DFT results

compound & case & method & remark & result \\
\hline
Ru(tmm)(CO)$_2$* dissociation to Ru(CO)$_2$* + tmm* on the (10$\bar{1}$5) facet of ruthenium & tmm: trimethylenemethane & RPBE//rev-vdW-DF2 & the saddle is mainly another motion than the bond's breaking & activation energy (E$_a$) relative to the adsorbed reactant state 0.27 eV \\
splitting of surface-bound MoF into adsorbed molybdenum and fluorine atoms on Mo(321) & - & rev-vdW-DF2 & this method missed its lab check & activation energy (E$_a$) relative to the adsorbed reactant state 0.36 eV \\
CCHCH$_2$CCCHCHC* → CCH$_2$CHC* + CCHCHC* on Rh(211) & - & RPBE//rev-vdW-DF2 & - & activation energy (E$_a$) relative to the adsorbed reactant state 1.65 eV \\
the reaction AlH(CH3)Cl* → Al(CH3)Cl* + H* on Al-terminated θ-CuAl2(001) & - & optB88-vdW//rev-vdW-DF2 & the same calculation in rev-vdW-DF2 missed its lab check & activation energy (E$_a$) relative to the adsorbed reactant state 0.51 eV; transition-state energy referenced to the vapor-phase reactant -1.27 eV \\
*CH$_3$C(CH$_2$)NCCHN → *CH$_3$C(CH)NCCHN + *H on the Co/Si-terminated CoSi(100) facet & - & RPBE//rev-vdW-DF2 & - & activation energy (E$_a$) relative to the adsorbed reactant state 0.64 eV \\
MoOI$_4$(ads) → MoI$_4$(ads) + O(ads) on Si-terminated Mo$_3$Si(110) & - & r²SCAN+rVV10//rev-vdW-DF2 & the same calculation in rev-vdW-DF2 missed its lab check & activation energy (E$_a$) relative to the adsorbed reactant state 0.56 eV; transition-state energy referenced to the vapor-phase reactant -4.06 eV \\
elementary step Ta(NH$_2$)I* → Ta(NH$_2$)* + I* on the N-terminated (10$\bar{1}$1) surface of ε-phase TaN & - & optB88-vdW//rev-vdW-DF2 & the same calculation in rev-vdW-DF2 missed its lab check & activation energy (E$_a$) relative to the adsorbed reactant state 0.13 eV \\
reaction Ir(CH$_3$C(O)CHC(CH$_2$)O)* → Ir* + CH$_3$C(O)CHC(CH$_2$)O* on Al/Ir-terminated IrAl(110) & - & RPBE//rev-vdW-DF2 & an earlier saddle may be higher; the saddle is mainly another motion than the bond's breaking & activation energy (E$_a$) relative to the adsorbed reactant state 0.99 eV \\
on Ir(111), the step Ir(CF$_3$C(O)CC(CF$_3$)O)(a) → Ir(a) + CF$_3$C(O)CC(CF$_3$)O(a) & - & optB88-vdW//rev-vdW-DF2 & the same calculation in rev-vdW-DF2 missed its lab check & activation energy (E$_a$) relative to the adsorbed reactant state 0.95 eV \\